Calculated properties

LDA on r²SCAN+rVV10 geometries gives the 180° domain wall on (10-10) in wurtzite ZnO (the zigzag inversion boundary IDB*, at -2% biaxial strain across the polar axis) (remark: not checked against measurements) an E_DW of 215.5 mJ/m² and an activation energy per unit area for moving the entire domain wall one step of 340.1 mJ/m².
LDA on r²SCAN+rVV10 geometries gives the (10-10) 180° domain wall in wurtzite BeO (IDB* boundary on {10-10}, +2% equibiaxial strain ⊥ c) (remark: not checked against measurements) an E_DW of 226.9 mJ/m² and an activation energy per unit area for moving the entire domain wall one step of 467.9 mJ/m².
DFT (PBEsol) predicts that the 180° domain wall on (010) in polar orthorhombic (Pca21) ZrO2 (with the tetragonal pattern reversed and the polar layers shifted by half a cell, at -3% biaxial strain across the polar axis) (remark: not checked against measurements) has an E_DW of 215.5 mJ/m², a barrier for the whole wall to move one step, with oxygen staying in its cation tetrahedron of 187.8 mJ/m² and a change in polarization across the wall, with oxygen staying in its cation tetrahedron of 128.9 μC cm⁻².
DFT (PBEsol) gives the (010) 180° domain wall in orthorhombic Pca21 HfO2 (with the tetragonal pattern reversed and the polar layers shifted by half a cell, strained across the polar axis by +1.5% along a and 0% along b) (remark: not checked against measurements) an E_DW of 328.4 mJ/m², a barrier for the whole wall to move one step, with oxygen staying in its cation tetrahedron of 582.4 mJ/m² and a change in polarization across the wall, with oxygen staying in its cation tetrahedron of 102.9 μC cm⁻².
r²SCAN+rVV10 predicts that the (10-10) 180° domain wall in wurtzite Al0.796Sc0.204N (IDB* zigzag wall, one random alloy configuration, 216-site supercell) (remark: not checked against measurements) has an E_DW of 192 mJ/m².
HSE06 on r²SCAN+rVV10 geometries predicts that the (10-10) 180° domain wall in wurtzite CdS (zigzag-oriented inversion boundary, IDB* structure) (remark: not checked against measurements) has an E_DW of 94 mJ/m² and an activation energy per unit area for moving the entire domain wall one step of 172.3 mJ/m².
r²SCAN+rVV10 gives the (10-10) 180° domain wall in wurtzite Ga0.833B0.167N (IDB* zigzag wall, one random alloy configuration, 216-site supercell) (remark: not checked against measurements) an E_DW of 357 mJ/m² and a mean barrier for uniform one-step translation of the domain wall without kinks or nuclei of 556 mJ/m².
r²SCAN on r²SCAN+rVV10 geometries predicts that the 180° domain wall on (11-20) in wurtzite Al0.333Sc0.333Ga0.333N (the armchair inversion boundary, one random arrangement of 240 sites) (remark: not checked against measurements) has an E_DW of 207 mJ/m² and a mean barrier for uniform one-step translation of the domain wall without kinks or nuclei of 200 mJ/m².
PBEsol on r²SCAN+rVV10 geometries gives the (10-10) 180° domain wall in wurtzite Al0.333Sc0.333Ga0.333N (IDB* zigzag wall, one random alloy configuration, 216-site supercell) (remark: not checked against measurements) an E_DW of 183 mJ/m² and a mean barrier for uniform one-step translation of the domain wall without kinks or nuclei of 322 mJ/m².
r²SCAN on r²SCAN+rVV10 geometries gives the 180° domain wall on (10-10) in wurtzite Al0.750Ga0.250N (the zigzag inversion boundary IDB*, one random arrangement of 216 sites) (remark: not checked against measurements) an E_DW of 269 mJ/m² and a mean barrier for uniform one-step translation of the domain wall without kinks or nuclei of 563 mJ/m².
HSE06 on r²SCAN+rVV10 geometries gives the (21-30) 180° domain wall in wurtzite BN (IDB* model, kink interval 2½ cells, step mechanism: kink motion, biaxial strain (in the plane perpendicular to the polarization axis): -2%) (remark: not checked against measurements) an E_DW of 1020.6 mJ/m² and an activation energy per unit area for moving the entire domain wall one step of 691.3 mJ/m².
PBEsol on r²SCAN+rVV10 geometries gives the (10-10) 180° domain wall in wurtzite Al0.870La0.130N (IDB* zigzag wall, one random alloy configuration, 216-site supercell) (remark: not checked against measurements; the walls aren't all flat) an E_DW of 182 mJ/m² and a mean barrier for uniform one-step translation of the domain wall without kinks or nuclei of 510 mJ/m².
HSE06 on r²SCAN+rVV10 geometries predicts that the (10-10) 180° domain wall in wurtzite Al0.926Mg0.037Ti0.037N (IDB* zigzag wall, one random alloy configuration, 216-site supercell) (remark: not checked against measurements) has an E_DW of 225 mJ/m² and a mean barrier for uniform one-step translation of the domain wall without kinks or nuclei of 476 mJ/m².
HSE06 on r²SCAN+rVV10 geometries gives the (010) 180° domain wall in orthorhombic Pca21 Hf0.875Ce0.125O2 (opposite tetragonal pattern on the two sides, polar layers in registry, local Pbca structure, one random alloy configuration, 168-site supercell) (remark: not checked against measurements) an E_DW of -12 mJ/m² and a mean barrier for the wall to move one step, held flat (with oxygen crossing the cation plane) of 314 mJ/m².
r2SCAN meta-GGA predicts that the 180° domain wall on (11-20) in wurtzite CuBr (the armchair inversion boundary, at -3% biaxial strain across the polar axis) (remark: not checked against measurements; the cell's two walls may interact; a lower form on the path isn't counted) has an E_DW of -59.7 mJ/m².
r²SCAN+rVV10 gives the (110) 180° domain wall in orthorhombic Pca21 Zr0.75Hf0.25O2 (a twin that exchanges a and b, by the operation (b,-a,-c), cations ordered with one Hf in each 12-atom cell) (remark: not checked against measurements; the cell's two walls differ) an E_DW of 526.1 mJ/m² and a barrier for the whole wall to move one step, with oxygen staying in its cation tetrahedron of 59.3 mJ/m².
HSE06 on r²SCAN+rVV10 geometries gives the (11-20) 180° domain wall in wurtzite SiC (armchair inversion domain wall, biaxial strain of +2% normal to the polar axis) (remark: not checked against measurements) an E_DW of 497.5 mJ/m² and an activation energy per unit area for moving the entire domain wall one step of 547.8 mJ/m².
PBEsol on r²SCAN+rVV10 geometries gives the (10-10) 180° domain wall in wurtzite Al0.833Mg0.111Ta0.056N (IDB* zigzag wall, one random alloy configuration, 216-site supercell) (remark: not checked against measurements) an E_DW of 220 mJ/m² and a mean barrier for uniform one-step translation of the domain wall without kinks or nuclei of 343 mJ/m².
r²SCAN+rVV10 predicts that the 180° domain wall on (11-20) in R3c LiNb0.864Ta0.136O3 (the Y wall, one random arrangement of 220 sites) (remark: not checked against measurements) has an E_DW of 156 mJ/m² and a mean barrier for uniform one-step translation of the domain wall without kinks or nuclei of 37 mJ/m².
r²SCAN on r²SCAN+rVV10 geometries predicts that the (21-30) 180° domain wall in wurtzite Al0.250Ga0.750N (IDB* with kinks 2.5 u.c. apart, migration step = shift of the existing kinks, one random sample, N = 216 sites) (remark: not checked against measurements) has an E_DW of 358 mJ/m².
HSE06 on r²SCAN+rVV10 geometries predicts that the 180° domain wall on (31-40) in wurtzite GaN (an IDB* with a kink every 3½ cells, whose step moves those kinks, at +2% biaxial strain across the polar axis) (remark: not checked against measurements) has an E_DW of 306.9 mJ/m² and an activation energy per unit area for moving the entire domain wall one step of 132.5 mJ/m².
LDA on r²SCAN+rVV10 geometries gives the (31-40) 180° domain wall in wurtzite AlN (IDB* model, kink interval 3½ cells, step mechanism: kink motion, biaxial strain (in the plane perpendicular to the polarization axis): -3%) (remark: not checked against measurements) an E_DW of 342.4 mJ/m² and an activation energy per unit area for moving the entire domain wall one step of 198.0 mJ/m².
DFT (PBEsol) gives the (100) boundary between ferroelectric domains with polarizations 180° apart in tetragonal PbTiO3 (held at its room-temperature lattice) (remark: not checked against measurements) an E_DW of 173.1 mJ/m², an activation energy per unit area for moving the entire domain wall one step of 94.4 mJ/m² and a change in polarization across the domain wall of 183.8 μC cm⁻².
r²SCAN+rVV10 gives the (011) boundary between two Pca21 Hf0.75Zr0.25O2 domains whose polarizations differ by 90° and meet head to tail (a twin that exchanges b and c, by the operation (-a,c,b), cations ordered with one Zr in each 12-atom cell) (remark: not checked against measurements) an E_DW of 631.2 mJ/m², a barrier for the whole wall to move one step, with oxygen staying in its cation tetrahedron of 95.3 mJ/m², a change in polarization across the wall, with oxygen staying in its cation tetrahedron of 76.6 μC cm⁻² and an expansion across the domain wall of 6 pm.